- clean Ta(110) single-crystal surface, ordered monolayer of the amine C4H11N (R-NH2 → RNH2*, R = butyl), 3.72 molecules per square nanometre, with 2 in the computational cell: optB88-vdW on rev-vdW-DF2 geometries (remark: not checked against measurements; noisy by about 0.05 eV) work function of the uncoated surface 4.99 eV
- unmodified RuO₂ (110) surface, ordered monolayer of C6H6O (R-OH → RO* + H*, R = phenyl, H* on a surface anion), 3.4 molecules per square nanometre, with 2 in the computational cell: BEEF-vdW on rev-vdW-DF2 geometries (remark: not checked against measurements; r2SCAN+rVV10's magnetism here may be an artefact) work function of the uncoated surface 5.79 eV
- clean Cu(110) single-crystal surface, ordered monolayer of the amine C6H7N (R-NH2 → RNH2*, R = phenyl), 3.72 molecules per square nanometre, with 1 in the computational cell: BEEF-vdW on rev-vdW-DF2 geometries (remark: not checked against measurements) work function of the uncoated surface 4.66 eV
- clean Ti(0001) single-crystal surface, ordered monolayer of the thiol C10H5F17S (R-SH → RS* + ½ H2, R = 1H,1H,2H,2H-perfluorodecyl), 2.25 molecules per square nanometre, with 1 in the computational cell: rev-vdW-DF2 (remark: not checked against measurements; r2SCAN+rVV10's magnetism here may be an artefact) work function of the uncoated surface 4.57 eV
- clean W(110) single-crystal surface, ordered monolayer of the carboxylic acid C12H25NO2 (R-COOH → RCOO* + ½ H2, R = 11-aminoundecyl), 4.04 molecules per square nanometre, with 2 in the computational cell: rev-vdW-DF2 (remark: not checked against measurements) work function of the uncoated surface 5.12 eV
- clean Al(111) single-crystal surface, ordered monolayer of the phosphonic acid C12H27O3P (R-PO(OH)2 → RPO3* + H2, R = dodecyl), 3.63 molecules per square nanometre, with 1 in the computational cell: BEEF-vdW on rev-vdW-DF2 geometries (remark: not checked against measurements) work function of the uncoated surface 4.28 eV
- clean Pd(111) single-crystal surface, ordered monolayer of the phosphonic acid C8H19O3P (R-PO(OH)2 → RPO3H* + ½ H2, R = octyl), 3.81 molecules per square nanometre, with 1 in the computational cell: optB88-vdW on rev-vdW-DF2 geometries (remark: not checked against measurements; r2SCAN+rVV10's magnetism here may be an artefact; noisy by about 0.05 eV) work function of the uncoated surface 5.58 eV
- clean Ir(111) single-crystal surface, ordered monolayer of the carboxylic acid C7HF5O2 (R-COOH → RCOO* + ½ H2, R = pentafluorophenyl), 3.14 molecules per square nanometre, with 2 in the computational cell: BEEF-vdW on rev-vdW-DF2 geometries (remark: not checked against measurements) work function of the uncoated surface 5.72 eV
- clean Ag(111) single-crystal surface, ordered monolayer of the carboxylic acid C13H10O2 (R-COOH → RCOO* + ½ H2, R = biphenyl-4-yl), 3.97 molecules per square nanometre, with 2 in the computational cell: optB88-vdW on rev-vdW-DF2 geometries (remark: not checked against measurements; noisy by about 0.05 eV) work function of the uncoated surface 4.80 eV
- clean Nb(110) single-crystal surface, ordered monolayer of the amine C4H11N (R-NH2 → RNH2*, R = butyl), 5.21 molecules per square nanometre, with 2 in the computational cell: optB88-vdW on rev-vdW-DF2 geometries (remark: not checked against measurements; noisy by about 0.05 eV) work function of the uncoated surface 4.72 eV
- bare Pt(111), ordered monolayer of the phosphonic acid C6H6F9O3P (R-PO(OH)2 → RPO3H* + ½ H2, R = 1H,1H,2H,2H-perfluorohexyl), 3.75 molecules per nm², 1 per cell: optB88-vdW on rev-vdW-DF2 geometries (remark: not checked against measurements; noisy by about 0.05 eV) work function of the uncoated surface 6.00 eV
- bare WC(0001), ending in W, ordered monolayer of the carboxylic acid C19H38O2 (R-COOH → RCOO* + ½ H2, R = octadecyl), 5.47 molecules per square nanometre, with 2 in the computational cell: r2SCAN+rVV10 on rev-vdW-DF2 geometries (remark: not checked against measurements) work function of the uncoated surface 5.15 eV